Pb6O in P-31c, -3% biaxial strain in the (0001) plane, other dimensions held; PBEsol; average nearest-neighbor distance: 2.504 Å; smallest first-neighbour distance of oxygen: 2.504 Å; longest O bond length in the first coordination shell: 2.504 Å
In5PAs2Sb2 in Cm, -3.6% biaxial strain in the (010) plane, other dimensions held; PBEsol; average nearest-neighbor distance: 2.577 Å; smallest first-neighbour distance of arsenic: 2.567 Å; longest As bond length in the first coordination shell: 2.604 Å
LiNbO3-type manganese metastannate, +2% biaxial strain in the (0001) plane, other dimensions held; PBEsol; average nearest-neighbor distance: 2.090 Å; smallest first-neighbour distance of tin: 2.087 Å; longest Sn bond length in the first coordination shell: 2.157 Å
Al4PAs2Sb in Pm, -2.25% biaxial strain in the (010) plane, other dimensions held; PBEsol; average nearest-neighbor distance: 2.406 Å; smallest first-neighbour distance of phosphorus: 2.325 Å; longest P bond length in the first coordination shell: 2.376 Å
Ga2Pd2Sm in I4/mmm, +2% biaxial strain in the (110) plane, other dimensions held; LDA; average nearest-neighbor distance: 2.633 Å; smallest first-neighbour distance of palladium: 2.502 Å; longest Pd bond length in the first coordination shell: 2.502 Å
MoHfO5 in Pm, +1.5% biaxial strain in the (001) plane, other dimensions held; PBEsol; average nearest-neighbor distance: 1.885 Å; smallest first-neighbour distance of oxygen: 1.773 Å; longest O bond length in the first coordination shell: 2.182 Å
ScCu2GaO4 in P-3m1, +1.6% uniaxial strain along [0001], other dimensions held; PBEsol; average nearest-neighbor distance: 1.904 Å; smallest first-neighbour distance of gallium: 2.043 Å; longest Ga bond length in the first coordination shell: 2.043 Å
In3Ru in P42/mnm, +3% uniaxial strain along [001], other dimensions held; r2SCAN; average nearest-neighbor distance: 2.690 Å; smallest first-neighbour distance of indium: 2.653 Å; longest In bond length in the first coordination shell: 2.822 Å